Calculated properties

Crystal & Symmetry & System & Theory & Remark & Result \\
\hline
RuNiAu5Al & Pmm2 & on the lattice of RuNiCu5Al & LDA & - & density of states N(E) averaged over approximately E$_F$ ± 0.2 eV 0.630 states/eV per atom \\
W$_3$Mo$_2$N$_5$ & #8 & +1% biaxial strain parallel to (001), zero out-of-plane strain & r²SCAN & - & density of states N(E) averaged over approximately E$_F$ ± 0.2 eV 0.525 states/eV per atom; strain energy E$_s$ 5.222 meV per atom; ⟨σ$_∥$⟩ (tension positive) 8.439 GPa \\
CsCl-type CoSi & - & -4.5% biaxial strain parallel to (001), zero out-of-plane strain & WC & - & density of states N(E) averaged over approximately E$_F$ ± 0.2 eV 0.685 states/eV per atom; ⟨v$_F$⟩ 3.218 10⁵ m/s; spin polarisation of the electronic states near the Fermi level -37.24 %; max. atomic spin moment m$_s$ 0.390 μB; strain energy E$_s$ 65.29 meV per atom; ⟨σ$_∥$⟩ (tension positive) -25.37 GPa \\
L11 PtCu & R-3m & - & LDA & - & density of states N(E) averaged over approximately E$_F$ ± 0.2 eV 0.398 states/eV per atom; ⟨v$_F$⟩ 7.823 10⁵ m/s \\
Zr3O & R-3c & +0.75% uniaxial strain along [11-20] & GGA-PBEsol & - & density of states N(E) averaged over approximately E$_F$ ± 0.2 eV 0.445 states/eV per atom; strain energy E$_s$ 0.427 meV per atom; σ$_{uniaxial}$ (tensile > 0) 1.039 GPa \\
MnFe$_2$PdCo$_2$ & #99 & - & HSEsol & - & density of states N(E) averaged over approximately E$_F$ ± 0.2 eV 0.290 states/eV per atom; spin polarisation of the electronic states near the Fermi level -27.31 %; max. atomic spin moment m$_s$ 3.990 μB \\
Pb$_2$Cd$_3$SeTe$_4$ & #107 & at p = 6 GPa & r²SCAN & - & density of states N(E) averaged over approximately E$_F$ ± 0.2 eV 0.157 states/eV per atom \\
ZnGaSnSb$_3$ & #44 & - & LDA & - & density of states N(E) averaged over approximately E$_F$ ± 0.2 eV 0.047 states/eV per atom \\
Sc4Se & Cmce & - & LDA & - & density of states N(E) averaged over approximately E$_F$ ± 0.2 eV 1.449 states/eV per atom \\
ZrV$_2$C$_2$ & #71 & constrained to the ZrNb$_2$C$_2$ lattice & HSE & - & density of states N(E) averaged over approximately E$_F$ ± 0.2 eV 0.287 states/eV per atom \\
Ru$_2$AgCu$_5$ & #156 & ε_[0001] = +1.5%, uniaxial & r²SCAN & - & density of states N(E) averaged over approximately E$_F$ ± 0.2 eV 0.740 states/eV per atom; strain energy E$_s$ 1.892 meV per atom; σ$_{uniaxial}$ (tensile > 0) 3.266 GPa \\
Sr2Ca3Ni2 & C2/m & on the lattice of Sr2Ca3Pt2 & HSE & - & density of states N(E) averaged over approximately E$_F$ ± 0.2 eV 0.372 states/eV per atom \\
Au$_3$Ni$_5$ & #119 & - & r²SCAN & - & density of states N(E) averaged over approximately E$_F$ ± 0.2 eV 1.177 states/eV per atom; spin polarisation of the electronic states near the Fermi level -73.28 %; max. atomic spin moment m$_s$ 0.709 μB \\
Ca2Li4Zn3Ga & P-4m2 & on the lattice of Ca2Au4Zn3Ga & GGA-PBEsol & doubtful & density of states N(E) averaged over approximately E$_F$ ± 0.2 eV 0.525 states/eV per atom \\
hexagonal TiB$_2$ & - & - & SCAN & - & density of states N(E) averaged over approximately E$_F$ ± 0.2 eV 0.133 states/eV per atom \\
Sr$_4$Ga$_2$Ge$_2$BiAs & #6 & constrained to the Sr$_4$Al$_2$Ge$_2$BiAs lattice & WC & - & density of states N(E) averaged over approximately E$_F$ ± 0.2 eV 0.268 states/eV per atom \\
NiAs-type AlP & P63/mmc & -2.25% biaxial strain in the (11-20) plane, other dimensions held & LDA & - & density of states N(E) averaged over approximately E$_F$ ± 0.2 eV 0.144 states/eV per atom \\
Yb$_3$InC & #221 & ε_[111] = -0.5%, uniaxial & WC & doubtful: differences from other cells or methods may come from unequal k-meshes, smearings or other settings & density of states N(E) averaged over approximately E$_F$ ± 0.2 eV 2.803 states/eV per atom \\
Sr$_2$Pt$_4$Si$_3$ & #119 & -2% (100) biaxial strain & r²SCAN-L & - & density of states N(E) averaged over approximately E$_F$ ± 0.2 eV 0.611 states/eV per atom \\
SbGaSeTe$_2$ & #160 & at p = 4 GPa & r²SCAN+rVV10 & - & density of states N(E) averaged over approximately E$_F$ ± 0.2 eV 0.150 states/eV per atom \\
infinite-layer LaNiO$_2$ & - & - & GGA-PBEsol & - & density of states N(E) averaged over approximately E$_F$ ± 0.2 eV 0.316 states/eV per atom; ⟨v$_F$⟩ 4.861 10⁵ m/s; spin polarisation of the electronic states near the Fermi level -8.76 %; G$_{Hill}$ 76.25 GPa; E$_{VRH}$ 198.9 GPa; C11 337.3 GPa \\
TiAuAl & #194 & - & r²SCAN+SOC & - & density of states N(E) averaged over approximately E$_F$ ± 0.2 eV 0.851 states/eV per atom \\
SrCaAu$_2$Sn$_2$ & #164 & - & GGA-PBEsol & - & density of states N(E) averaged over approximately E$_F$ ± 0.2 eV 0.323 states/eV per atom \\
VMn$_2$GaO$_6$ & #146 & - & r²SCAN & - & density of states N(E) averaged over approximately E$_F$ ± 0.2 eV 0.245 states/eV per atom; spin polarisation of the electronic states near the Fermi level 100 %; max. atomic spin moment m$_s$ 4.142 μB \\